A neutral P-on-As antisite in Ga5PAs2Sb2 [I-4m2] (30-atom cell) was studied in r²SCAN, where its mean radial displacement of the defect's first coordination shell (positive outward) equals -0.066 Å and its maximum atomic displacement in the host lattice equals 0.071 Å.

Within r²SCAN, a neutral vacancy on the rhodium sublattice (site 3 of 3) in W3Rh5 [Amm2] (simulation box of 32 atoms) is found to have a mean radial displacement of the defect's first coordination shell (positive outward) of -0.030 Å and a maximum atomic displacement in the host lattice of 0.086 Å.

A neutral vacancy on the selenium sublattice (site 6 of 9) in HfPt4Se9Te [P3m1] (simulation box of 45 atoms) was studied in r²SCAN+D3(BJ), where its mean radial displacement of the defect's first coordination shell (positive outward) equals 0.014 Å and its maximum atomic displacement in the host lattice equals 0.137 Å.

A neutral Pt vacancy (site 5 of 5) in TaNbPt14 [P4/mmm] (32-atom cell) was studied in r²SCAN, where its mean radial displacement of the defect's first coordination shell (positive outward) equals -0.064 Å and its maximum atomic displacement in the host lattice equals 0.089 Å.